DFT results

transition-state theory on r2SCAN+rVV10 predicts that the reaction Ru(EtCp)* + H2 → RuH* + EtCpH on amorphous SiO2 with 4.1 OH per nm², carrying the product of O-H* + Ru(EtCp)(dmpd) → O-Ru(EtCp)* + Hdmpd (1.45 nm² cell, gas at 10 Pa) (remark: not checked against measurements; one patch of a glass that a learned potential made; the precursor's own reaction is doubtful; the reference surface isn't in its lowest form; the reference surface relaxed to a lower form; the saddle may be that of another motion; the slab has a lower form; with estimated vibrations) has a Arrhenius activation energy of the reaction from the adsorbed state (250 °C) of 1.45 eV, a log10 of the prefactor of the reaction from the adsorbed state in s⁻¹ (250 °C) of 12.8, a log10 of the rate constant of the reaction from the adsorbed state in s⁻¹ (250 °C) of -1.2, a log10 of the reverse rate constant in s⁻¹ (250 °C) of 3.2 and a log10 of the forward rate per site in s⁻¹, ignoring the reverse reaction (250 °C) of -8.1.